{"formula": "monoclinic HfO2", "sg": "P21/c, No. 14", "case": "In_{Hf}–In_{Hf} complex, lowest-energy configuration for each charge state", "xc": "DD-r²SCAN", "remark": "not checked against measurements", "defect relaxation volume for q = 0 [Å3]": 6.1, "dE_f/dε for biaxial strain in the (001) plane, tension positive, q = 0 [meV/%]": -104, "strain coefficient of the formation energy for uniaxial stress along [100], tension positive, charge state q = 0 [meV/%]": -60}